Calculated properties

single Al adatom at an A step (with a square microfacet) of Cu(111) by transition-state theory on RPBE with r²SCAN+rVV10's prefactor (remark: the same calculation in r2SCAN+rVV10 missed its lab check on barriers; the prefactor is assumed, and may be tenfold off) -> exchange rate per path for step descent at 25 °C 7.3e+10 s⁻¹